Simulation summary

formula  space group  system  functional  remark  result
Ga4B2N4AsP  Cm, monoclinic  -  LDA  -  directional harmonic mean hole mass ⟨1/m_h*⟩⁻¹ 0.312 m₀
Cs6K4CuAgSb4  P2/m  -  r²SCAN  doubtful  directional harmonic mean hole mass ⟨1/m_h*⟩⁻¹ 1.283 m₀
NaAgAl2Se4  I-4, tetragonal  -  r²SCAN  -  directional harmonic mean hole mass ⟨1/m_h*⟩⁻¹ 1.536 m₀; Voigt–Reuss–Hill shear modulus 13.40 GPa; Young's modulus (Voigt–Reuss–Hill average) 36.67 GPa; highest zone-center phonon frequency of the computed cell 370.0 cm⁻¹; Poisson's ratio (Voigt–Reuss–Hill average) 0.368; polycrystalline longitudinal sound velocity 3.972 km s⁻¹
Cd2ZnS2Te  Cm, monoclinic  -  HSE06  doubtful  directional harmonic mean hole mass ⟨1/m_h*⟩⁻¹ 0.580 m₀
orthorhombic silver selenogallate  -  -  GGA-PBEsol  -  directional harmonic mean hole mass ⟨1/m_h*⟩⁻¹ 0.130 m₀
Mo4S5Se2Te  Pm  sheet, 2 layers  HISS  doubtful  directional harmonic mean hole mass ⟨1/m_h*⟩⁻¹ 0.513 m₀
SnGeS2Se2  Cm  sheet, 2 layers  r2SCAN+D3(BJ)  -  directional harmonic mean hole mass ⟨1/m_h*⟩⁻¹ 0.512 m₀
MgPb2SnSe4  C2/m, monoclinic  -  GGA-PBEsol  doubtful: the gap is so narrow that the bands may be inverted  directional harmonic mean hole mass ⟨1/m_h*⟩⁻¹ 0.145 m₀